Calculated properties

Q: What does DFT (r2SCAN) give for the Va_C–Ge_Si complex in 4H-SiC (Si at the h site, C at the k site, total moment 0 μB for q = 0 and 1 μB for q = -1, metastable geometry for q = -1) (remark: this method missed its lab check)?
A: The (-/0) defect level above the top of the valence band is 2.20 eV and the (-/0) defect level below the bottom of the conduction band is 0.41 eV.

Q: What does hybrid DFT (HSE06) give for Sb on Al's site in luzonite Ga3AlAs4 (P-43m) (an ordered alloy)?
A: The (+/2+) defect level above the top of the valence band is 0.92 eV, the (+/2+) defect level below the bottom of the conduction band is 0.75 eV, the (0/+) defect level above the top of the valence band is 1.32 eV and the (0/+) defect level below the bottom of the conduction band is 0.35 eV.

Q: What does DD-RSH-CAM give for the point defect Mo_i in monoclinic HfO2 (remark: a lower state may be missing; less sure for a partly filled d or f shell; this method missed its lab check)?
A: The (-/0) defect level above the top of the valence band is 5.98 eV and the (-/0) defect level below the bottom of the conduction band is 0.86 eV.

Q: What does DD-r²SCAN give for S on N's site next to a vacancy of Al in wurtzite AlN (P63mc) (in its lowest form at each charge) (remark: not checked against measurements)?
A: The (2-/-) defect level above the top of the valence band is 3.09 eV, the pressure coefficient of the (-1/-2) charge transition level with respect to the valence band edge is 5 meV/GPa and the pressure coefficient of EC − ε(-1/-2) is 39 meV/GPa.

Task: estimate the DD-r²SCAN result for the point defect Bi_La in hexagonal La2O3 (spin state with total moment 1 μB for defect charge -1 and 0 μB for defect charge -2) (remark: one charge is never the lowest (negative U); the same atoms are lower as another defect).
Answer: (2-/-) defect level above the top of the valence band 4.21 eV and (2-/-) defect level below the bottom of the conduction band 1.82 eV

Q: What does HISS give for the Te_Si–Sn_Si complex in Si (spin state with total moment 0 μB for defect charge +2 and 1 μB for defect charge +1) (remark: this method missed its lab check)?
A: The (+/2+) defect level above the top of the valence band is 1.04 eV and the (+/2+) defect level below the bottom of the conduction band is 0.37 eV.

Q: What does DD-r²SCAN give for the B_Si–Al_Si complex in HfSiO4 (I41/amd) (lowest-energy structure taken separately for each charge) (remark: the pair may not be bound; not checked against measurements)?
A: The (2-/-) defect level above the top of the valence band is 2.28 eV, the pressure coefficient of the (-1/-2) charge transition level with respect to the valence band edge is -2 meV/GPa and the pressure coefficient of EC − ε(-1/-2) is 26 meV/GPa.

Task: estimate the G0W0 from r²SCAN + r²SCAN relaxation energies result for the point defect Sb_Zn in ordered Mg0.125Zn0.875Se (F-43m) (ordered alloy, Wyckoff position 4b, coordinated by 4 Se at an average distance of 2.47 Å) (remark: the host's gap may be too narrow; not converged with the cell's size; not checked against measurements).
Answer: (+/2+) defect level above the top of the valence band 0.52 eV and (0/+) defect level above the top of the valence band 2.22 eV

Task: estimate the hybrid DFT (HSE06) result for the Va_O–Y_Hf complex in ordered Hf0.5Zr0.5O2 (Pc) (atomically ordered alloy, global-minimum geometry for each charge state q) (remark: its two charges lie on unlike sites or axes; not checked against measurements).
Answer: (-/0) defect level above the top of the valence band 4.33 eV, pressure coefficient of the (0/-1) charge transition level with respect to the valence band edge 4 meV/GPa and pressure coefficient of EC − ε(0/-1) 7 meV/GPa

Q: What does dielectric-dependent range-separated hybrid r²SCAN give for a vacancy of Sn beside an adatom of H in free-standing monolayer 1T-SnS2 (remark: such values missed their lab check)?
A: The (0/+) defect level above the top of the valence band is 2.25 eV, the (0/+) defect level below the bottom of the conduction band is 1.33 eV, the vacuum-referenced (+1/0) charge transition level is -5.78 eV, the (-/0) defect level above the top of the valence band is 2.28 eV, the (-/0) defect level below the bottom of the conduction band is 1.30 eV and the vacuum-referenced (0/-1) charge transition level is -5.74 eV.

Task: estimate the hybrid DFT (HSE06) result for the point defect Sn_As in ordered AlSb0.5As0.5 (P-4m2) (alloy with an ordered atomic arrangement) (remark: spin-orbit coupling matters here, and is left out; not checked against measurements).
Answer: (-/0) defect level above the top of the valence band 0.33 eV and (-/0) defect level below the bottom of the conduction band 1.01 eV

Task: estimate the DD-r²SCAN result for the Mg_Si–B_Si complex in alpha-quartz SiO2 (lowest-energy structure taken separately for each charge) (remark: not checked against measurements).
Answer: (-/0) defect level above the top of the valence band 5.00 eV, pressure coefficient of the (0/-1) charge transition level with respect to the valence band edge 115 meV/GPa and pressure coefficient of EC − ε(0/-1) 14 meV/GPa